Computed values

r²SCAN run on Pb15Zr16VO48 [P1] (remark: the magnetic order is undecided) finished: largest site-resolved magnetic moment = 2.10 Bohr magnetons, saturation magnetization = 0.03 T, ferromagnetic stabilization energy relative to the lowest competing magnetic order = 0.0 meV per magnetic atom